Computed values

Q: What does DFT (PBEsol) give for the neutral point defect In_Sb (site 1 of 2) in ordered InAs0.4Sb0.6 (space group Cm) (30-atom cell, from the pure elements)?
A: The ΔEf is 1.4 eV.